DFT results

Y6InTe5 (C2/m, monoclinic), neutral tellurium vacancy (V_Te) (site 1 of 3), 36-atom cell
functional: MS-PBEl
density of states within about 0.4 eV of the Fermi level: 0.432 states/eV per atom